Calculated properties

rev-vdW-DF2 gives SiH₃SiH₂ adsorbed on O-precovered Ru(0001) with 11.8 O atoms per nm² (1.02 nm² cell) a shortest bond from adsorbate Si to surface Ru of 2.45 Å, a shortest bond from adsorbate H to surface Ru of 1.75 Å, a longest Si-H bond length within the adsorbate of 1.69 Å and a Si-Si bond length within the adsorbate of 2.37 Å.